Ti2Pd3Ag (P4/mmm) | GGA-PBEsol | a 2.830 angstrom | lattice constant c 11.39 angstrom | density 9.514 g cm⁻³ | mean nearest-neighbour (NN) spacing 2.714 angstrom | closest atom–atom distance 2.674 angstrom
hexagonal NbW3S4Se4 (No. 187), neutral W antisite on the Se site (site 2 of 2), 36-atom cell | r2SCAN+rVV10 | density of states within about 0.4 eV of the Fermi energy 0.259 states/eV per atom
monoclinic Nb2WMo6 (No. 12), (100) face, 6.1 Å film | MACE-MPA-0 (machine-learned potential) | specific surface energy 3.1 J m-2
B19′ TiPd, (010) face, 11.3 Å film | r2SCAN meta-GGA | specific surface energy 1.9 J m-2
orthorhombic LaFe2PN (No. 63), (100) face, 3.7 Å film | HSE06 hybrid DFT | calculated bandgap energy 0.0 eV
Ta2GaC MAX phase (P63/mmc), Bi substituting for Ga, 1 in 8 | HSE06 hybrid DFT | energy of substitution 2.3 eV
orthorhombic Ta3W2N5 (No. 38), neutral missing N atom (site 3 of 5), 50-atom cell, from the pure elements | r2SCAN+SOC (remark: doubtful: it includes the strain energy of another functional's geometry) | formation energy 2.7 eV
hexagonal LaCu2Ga3 (No. 191), neutral Cu self-interstitial, 36-atom cell | optPBE-vdW | density of states within about 0.4 eV of the Fermi energy 0.341 states/eV per atom
trigonal CrMoCN (No. 164) | r2SCAN+rVV10 (remark: doubtful: it includes the strain energy of another functional's geometry) | E_f -0.3 eV/atom
tetragonal La2Co3PtAs4 (No. 115), neutral La antisite on the Co site (4-fold site), 30-atom cell | GGA-PBEsol | density of states within about 0.4 eV of the Fermi energy 0.487 states/eV per atom | spin polarization near the Fermi level -5.91 % | net spin magnetization integrated over the cell 2.089 μB | maximum atom-resolved spin moment 0.985 μB
IrCu3 (P4/nmm), (100) surface, 5.4 Å film | SG4 | calculated bandgap energy 0.0 eV
VMo2 (Cmcm) | HSE06 hybrid DFT | calculated bandgap energy 0.0 eV
AgTlO2 (R-3m), (11-20) surface, 5.1 Å film | HSE06 hybrid DFT | calculated min. direct gap 1.392 eV
monoclinic La5YAs6 (No. 12), (010) face, 6.4 Å film | PET-OMAD-S (machine-learned potential) | specific surface energy 1.0 J m-2
rhombohedral SrIr2CuGa4 (No. 166) | BEEF-vdW | density of states within about 0.2 eV of the Fermi energy 0.452 states/eV per atom
WC-type HfS, (11-20) face, 11.7 Å film | r2SCAN meta-GGA | density of states within about 0.2 eV of the Fermi energy 0.564 states/eV per atom